formula; theory; ΔE relative to I-43d [meV per atom]
cubic silicon nitride; revPBE; 11.35